Within RPBE//r2SCAN+rVV10, the reaction CoCp(CO)2 → Co(C5H5)(CO)* + CO (neutral ligand's displacement) on β-Si$_{3}$N$_{4}$(0001) terminated with 6.0 NH$_{2}$ and 6.0 NH groups per nm² (1.50 nm² cell) (remark: not checked against measurements; a spin crossing wasn't calculated; its electronic state is in doubt) is found to have an E$_{a}$ (relative to the adsorbed state) of 1.77 eV, a ΔE‡ measured from the infinitely separated reactants of 2.01 eV and an E$_{a}$,rev (from adsorbed products) of 0.15 eV. interstitial H near the HfO$_{2}$/InP(001) interface, the InP being In-terminated (0.5 Å into the amorphous HfO2 from interface 2, the lower cation-terminated (001) face of InP against HfO2, bonded to 1 H at charge +1, bonded to 1 Hf + 1 In at charge -1) was studied in HISS (remark: one site in one model; the defect moves or rebonds away from this site; a charge may be bound only by the small cell; the same calculation in HSE06 missed its lab check), where its effective correlation energy U_eff at charge state 0 equals -0.50 eV. Aluminum incorporated on the silicon sublattice paired with titanium incorporated on the hafnium sublattice in zircon-type HfSiO$_{4}$ (charge +1, spin 1, about C1 symmetry, nucleus: Hf with 8 O at 2.05 to 2.29 Å, 2.2 Å from the atom with the most spin) was studied in DFT-HSE06, where its site spin magnetisation (Voronoi-cell integration) equals -0.009 electrons, its atomic p spin population ρ$_{p}$ (PAW sphere) equals -0.001 electrons and its atomic d spin population ρ$_{d}$ (PAW sphere) equals -0.009 electrons. An N atom (in C8H25N4Sn; bonded to 2 C and Sn; one of 2 alike) of reacted Sn(NMe2)4 (turned into C8H25N4Sn (with H from the slab, on Hf and O)) on hydroxylated monoclinic (-111) HfO$_{2}$ with surface densities of 2.3 × 10¹⁴ cm⁻² terminal OH, 2.3 × 10¹⁴ cm⁻² bridging OH and 2.3 × 10¹⁴ cm⁻² H$_{2}$O (coverage 0.76 per nm²) was studied in HSE06 ΔSCF on r2SCAN+rVV10 geometries (remark: not checked against measurements; other products may be lower), where its N 1s core-level shift relative to N bonded to 2 C and Sn in gas-phase Sn(NMe2)4 equals -0.88 eV. Solute Zr atoms in TiSi [Pnma] (rich limits set by the pure elements or spontaneous vacancies, ignoring other compounds) was studied in DFT-r2SCAN (remark: this method missed its lab check), where its equilibrium activation energy for diffusion by the Ti vacancy mechanism, relative to its most stable site (Ti-rich limit) equals 6.85 eV and its equilibrium activation energy Q for diffusion via Ti vacancies in the Si-rich limit, measured from its lowest-energy site equals 5.24 eV. Within DFT-r2SCAN, a vacancy of B in BN [F-43m] (net spin 3 μB at charge 0 and 2 μB at charge -1) (remark: such values missed their lab check) is found to have an emission FWHM at 0 K for electron capture in charge state 0 of 0.45 eV and a FWHM at 0 K of the luminescence from hole capture by a centre of charge -1 of 0.53 eV. a Si dangling bond (backed by two Si and one O) near the interface of HfO2 on Si(001) (0.6 Å into the Si from interface 2, the lower (001) face of Si against HfO2, total charge -1, reaction: Si-H + H in a bond of the channel → bare Si + H2) was studied in DFT-r2SCAN (remark: one path at one site in one model; the bonds that change differ from those named; an end point may not be fully relaxed; the path dips below its end; the same calculation in HSE06 missed its lab check), where its energy of the final state relative to the neutral dangling bond alone, H2 in the gas and an electron at the conduction edge of Si equals 0.19 eV. Within DFT-r2SCAN, an O atom (bonded to 3 In and 1 Zn; 2.62 Å from the defect) at an O vacancy with one H 2.0 Å away (charge -1; as H on metal; the missing O was bonded to 3 In and 1 Zn; the metals nearest to the vacant site are Zn at 1.5 Å, In at 2.0 Å, In at 2.3 Å, In at 2.8 Å and In at 3.0 Å) in amorphous In-Zn oxide (In:Zn = 1:1) (remark: not checked against measurements; a learned potential made the glass; it may ionize in a larger cell; metals trap two of the electrons, and in HSE06 such forms are almost never as stable as charge +1; without the cell's charged background, about 0.2 eV higher per unit of positive charge; with the core hole its sign may differ) is found to have an O 1s binding energy shift in the initial-state approximation, relative to the O mean in the pristine film of -0.14 eV and an initial-state O 1s core-level shift (CLS) from the same atom's binding energy in the pristine structure of 0.07 eV. the wet chemical oxidation of the Si-Ge bond in SiGe (cluster model Si(GeH$_{3}$)(OH)$_{2}$-GeH$_{3}$) by aqueous H$_{2}$O$_{2}$ (no further explicit waters, etchant at 1 mol/L, one-step oxidation) was studied in B3LYP-D4/C-PCM (remark: this method missed its lab check; ωB97M-V's barriers for Ge and SiGe are far above those from measured etch rates), where its rise in G at 25 °C evaluated between the same two points as the ωB97M-V barrier equals 107.7 kJ/mol. An N atom (in C4H10N; bonded to 2 C, and to Zr of the surface) of reacted Ta(NtBu)(NEt2)3 (split into C12H29N3Ta (on O and Zr) and C4H10N (on Zr)) on bare monoclinic ZrO2(-111) (coverage 0.56 per nm²) was studied in r2SCAN+rVV10 (remark: other products may be lower), where its shortest N–C bond length equals 1.46 angstrom, its longest N–C bond length equals 1.47 angstrom, its N(adsorbate)-Zr(surface) bond distance equals 2.16 angstrom and its vertical distance above the highest heavy atom of the adsorbate-free surface equals 0.8 angstrom. AlH3(N(CH3)3) adsorbed on Al/Co-terminated CoAl(110) precovered with 3.3 PF3 per nm² (0.91 nm² cell) was studied in rev-vdW-DF2, where its longest intra-adsorbate Al-H bond length equals 1.93 angstrom. The recoil ejection of Si from the surface of bare C54-TiSi2(001) (kick along the outward normal to the Si atom, which has 4 Si-Ti and 3 Si-Si bonds to the surface and is outermost, 1.57 nm² cell at 0 K, one trajectory after a recoil of 5.949 eV) was studied in r2SCAN molecular dynamics, where its kinetic energy of the silicon atom's motion normal to the surface at 8.43 fs into the trajectory equals 5.51 eV, its kinetic energy of the silicon atom's motion normal to the surface at 17.45 fs into the trajectory equals 4.80 eV, its kinetic energy of the silicon atom's motion normal to the surface at 25.5 fs into the trajectory equals 4.12 eV, its kinetic energy of the silicon atom's motion normal to the surface at 36.18 fs into the trajectory equals 3.06 eV, its kinetic energy of the silicon atom's motion normal to the surface at 48.9 fs into the trajectory equals 1.99 eV and its kinetic energy of the silicon atom's motion normal to the surface at 64.62 fs into the trajectory equals 1.25 eV. Within ωB97M-V/SMD//B3LYP-D4, the first activated complex formed as HCl splits the germanium–oxygen bond of Ge(SiH$_{3}$)$_{3}$-OH (a cluster mimicking SiGe) in aqueous solution (3 further explicit waters, etchant at 1 mol/L, its parts already together, associative path; at this point: Ge-Cl forms) is found to have a Wiberg bond index of the Ge–O bond to the leaving group of 0.50, an IAO partial charge of the central Ge of 0.24 e, a charge of the departing O atom in the intrinsic atomic orbital basis of -0.69 e and a Ge-Cl WBO (bond being formed) of 0.11. the reaction SiH3CH3* → CH3* + SiH3* on Co/Si-terminated CoSi(100) precovered with 6.8 CH3 per nm² (1.17 nm² cell) was studied in RPBE//rev-vdW-DF2 (remark: the layer rearranges into a higher form than its reference, and a lower one may exist; the clean surface was searched harder than the layer; the clean surface's value is doubtful), where its change in apparent activation energy relative to the clean surface, both measured from the gas phase equals 1.79 eV. Within r2SCAN on r2SCAN+rVV10 geometries, a surface Pt atom (bonded to 9 Pt, and to Br of the adsorbate; level with the adsorbate-free surface's top heavy atom; one of 3 alike) beside reacted HBr (split into Br (on Pt) and H (on Pt)) on clean Pt(111) (coverage 0.94 per nm²) (remark: other products may be lower) is found to have a ground-state q$_{Bader}$(Pt) of 0.00 e and a net Bader charge of the core-ionized platinum atom, core-hole charge included of 0.06 e. the gas-phase dissociation SiCl3(hmds) → SiCl2(hmds) + Cl (hmds: bis(trimethylsilyl)amido) was studied in B2GP-PLYP-D3(BJ)//ωB97X-D3(BJ) (remark: not checked against measurements), where its bond dissociation energy at 0 K equals 4.60 eV. Within DFT-r2SCAN, substitutional Zn on an Hf site near the amorphous HfO$_{2}$/amorphous InGaZn$_{4}$O$_{7}$ interface (2.5 Å into the amorphous HfO2 from interface 1, at a site bonded to 7 O) (remark: one site in one model; a metastable level in HSE06; the same calculation in HSE06 missed its lab check) is found to have a +1/0 trap level above the valence band edge of amorphous InGaZn$_{4}$O$_{7}$ of 0.41 eV, a 0/-1 trap level above the valence band edge of amorphous InGaZn$_{4}$O$_{7}$ of 0.84 eV and a -1/-2 trap level above the valence band edge of amorphous InGaZn$_{4}$O$_{7}$ of 0.71 eV. Within LAK on r2SCAN geometries, an O atom (bonded to 2 Ga and 1 Zn; 2.95 Å from the defect) at an O vacancy holding one H (charge +1; as H on metal; the missing O was bonded to 2 Ga and 2 Zn; nearest metals Zn at 1.9 Å, Ga at 1.9 Å, Zn at 2.4 Å, Ga at 2.4 Å and Zn at 3.4 Å) in amorphous Ga-Zn oxide (Ga:Zn = 2:1) (remark: such values missed their lab check; a learned potential made the glass) is found to have a ¹⁷O quadrupolar coupling constant C_Q of -4.98 MHz. A Ga atom (bonded to 4 O at 1.82 to 1.85 Å) (the higher in coupling of 2 such) in amorphous In-Ga-Zn oxide (In:Ga:Zn = 1:4:1) (defect-free, quenched sample 4) was studied in LAK on r2SCAN geometries (remark: such values missed their lab check; a learned potential made the glass), where its NQCC C_Q for Ga-71 equals 13.1 MHz. Within DFT-PBEsol, Mo diffusion along the (10-13)[1-210] symmetric tilt grain boundary in hcp Ru (remark: the same calculation in r2SCAN missed its lab check) is found to have an E$_{m}$ of the Mo–vacancy complex on Ru sites, ∥ [1-210] of 1.29 eV and an E$_{m}$ of the Mo–vacancy complex on Ru sites, ∥ [30-3-2] of 2.91 eV. Within DFT-r2SCAN, ZrO$_{2}$ (polar orthorhombic Pca2₁) doped with Sc on 12.5% of the cation sublattice and charge-balanced by vacancies on 3.12% of O sites ((001) film at 0% biaxial strain, one quasi-random Zr28Sc4O62 cell, lowest unconstrained path found for polarization reversal in 32 formula units) (remark: not checked against measurements) is found to have a ΔE$_{sw}$ (switching barrier) of 12.5 meV per formula unit. Within LAK on r2SCAN geometries, an O atom (bonded to 2 In and 1 Ga; 3.46 Å from the defect) at interstitial H (charge +1; as a hydroxyl; nearest metals Ga at 2.3 Å, Ga at 2.7 Å, In at 2.7 Å, Ga at 2.8 Å and Ga at 2.9 Å) in amorphous In-Ga oxide (In:Ga = 1:2) (remark: such values missed their lab check; a learned potential made the glass; includes a lasting rearrangement of the glass) is found to have a ¹⁷O quadrupolar coupling constant C_Q of 5.89 MHz. An I atom (in HIOSb; bonded to Sb; accepting an H bond from O) of the adsorbed product of the step O-SbI2* + H2O → O-SbI(OH)* + HI (earlier: SbI3 binds at O-H and loses I as HI) on SiO$_{2}$(101) (α-cristobalite, single SiOH: 4.9 nm⁻²) (coverage 0.61 per nm²) was studied in HSE06 ΔSCF on r2SCAN+rVV10 geometries (remark: not checked against measurements; the product may have lower forms; less sure, as electrons probably drifted into a level that the hole pulls down), where its ΔBE(I 3d5/2) vs. I bonded to Sb in SbI$_{3}$(g) equals -0.02 eV. Within DFT-HSE06, cobalt incorporated on the yttrium sublattice in bixbyite Y$_{2}$O$_{3}$ (on the Y site with 6 O neighbours at a mean 2.28 Å, net spin 3 μB at charge +1 and 4 μB at charge 0, in a metastable form at charge +1) (remark: the same atoms are lower as another defect) is found to have a charge-state transition level (+1/0) referenced to the VBM of 0.70 eV and a charge-state transition level (+1/0) under the CBM of 4.96 eV. Within CCSD(T)//ωB97X-D3(BJ), the gas-phase dissociative electron attachment e⁻ + Se(OiPr)2 → Se(OiPr)⁻ + OiPr (remark: not checked against measurements) is found to have a reaction threshold energy from thermochemistry at 0 K of 0.75 eV. An ordered monolayer of the phosphonic acid C12H27O3P (R-PO(OH)2 → RPO3H* + H*, R = dodecyl, H* on a surface anion) on rutile GeO$_{2}$, clean (110) surface (3.74 molecules per nm², 2 per cell) was studied in rev-vdW-DF2 (remark: not checked against measurements; sensitive to the slab's thickness), where its monolayer formation energy per molecule from the uncoated substrate and the vapor (negative values favorable) equals -3.48 eV and its areal reaction energy ΔE/A (uncoated surface and gas as reference, ΔE < 0 favorable) equals -13.0 eV/nm². Within r2SCAN+rVV10, Hf$_{0.5}$Zr$_{0.5}$O$_{2}$ (polar orthorhombic Pca2₁) doped with Lu on 6.25% of the cation sublattice and charge-balanced by vacancies on 1.56% of O sites ((111) film at -2% biaxial strain, one quasi-random Hf15Zr15Lu2O63 cell, lowest unconstrained path found for polarization reversal in 32 formula units) (remark: not checked against measurements) is found to have a ΔE$_{sw}$ (switching barrier) of 33.0 meV per formula unit. The reaction B-N + HBr → B-Br + H-N of one molecule with one B-N bond in amorphous Si$_{28}$B$_{24}$N$_{54}$C$_{8}$H$_{10}$ cell representing SiBCN with 8 at.% H (at one 1.47 Å bond picked for a low product, with the attacked B bonded to 3 N, and the leaving N to 3 B at angles of 96° and 118° to the bond) was studied in r2SCAN+rVV10 (remark: barely checked against measurements; the glass is a bond-switching model; this glass's gap and easiest reactions may be those of defects; probably about 0.2 eV too low, to judge by coupled cluster on molecules; the attacked bond doesn't fully break), where its energy of the transition state with respect to the separated reactants (free molecule and glass) equals 1.27 eV and its reaction barrier measured from the molecule's most stable state beside the bond equals 1.65 eV. Within r2SCAN+rVV10, an O atom (bonded to C and Si of the surface) of adsorbed atomic O on 4H-SiC(000-1) slab with one H atom bonded to each top-layer C atom (coverage 1.02 per nm²) (remark: at best metastable, as a reacted form is lower; a bond of the surface opens) is found to have an O(adsorbate)-C(surface) bond distance of 1.40 angstrom, an O(adsorbate)-Si(surface) bond distance of 1.65 angstrom and a vertical distance above the highest heavy atom of the adsorbate-free surface of 0.7 angstrom. gaseous Ta(CH2SiMe3)Cl4 (name: tetrachloro(trimethylsilylmethyl)tantalum) was studied in binary-encounter-Bethe (BEB) theory on G0W0 levels//ωB97X-D3(BJ) (remark: not checked against measurements), where its Maxwellian EII rate coefficient at kT_e = 2 eV equals 6.4e-16 m³/s, its Maxwellian EII rate coefficient at kT_e = 3 eV equals 6.2e-15 m³/s, its Maxwellian EII rate coefficient at kT_e = 5 eV equals 4.5e-14 m³/s and its Maxwellian EII rate coefficient at kT_e = 10 eV equals 2.4e-13 m³/s. Within DFT-r2SCAN, an extra Rh atom in amorphous Zr2Al2O7 (charge 0, mean over cells) (remark: not checked against measurements; a learned potential made the glass) is found to have a migration barrier over 10 Å from the lowest-energy site of 1.79 eV. Within r2SCAN ΔSCF on r2SCAN+rVV10 geometries, an N atom (bonded to 2 C and Si) of intact adsorbed SiH2(NEt2)2 on amorphous Al$_{2}$O$_{3}$ with 7.2 OH groups/nm² (coverage 0.45 per nm²) (remark: not checked against measurements; one small patch, and a learned potential made the glass; the surface is metastable, as it has a lower form) is found to have a core-level N 1s binding-energy shift relative to N bonded to 2 C and Si in gaseous SiH2(NEt2)2 of 0.21 eV, an initial-state part of the N 1s shift (relative to N bonded to 2 C and Si in gaseous SiH2(NEt2)2) of 0.88 eV and a final-state (screening) part of the N 1s shift (relative to N bonded to 2 C and Si in gaseous SiH2(NEt2)2) of -0.67 eV.